crystal  functional  minimum Ir distance at the step's foot [Å]  AIM atomic charge at the step's foot [e]  Hirshfeld spin moment, absolute value, at the step's foot [Bohr magnetons]
a single Pd adatom at a B step (with a triangular microfacet) of Ir(111)  r²SCAN+rVV10  2.60  0.03  0.00